Simulation summary

Within DFT-PBEsol, trigonal MgZnO2 [P3m1, No. 156] (P3m1 order with 50% unlike pairs) is found to have an E_rel (reference: P3m1 ordering, 33% unlike pairs) of -2.612 meV/atom.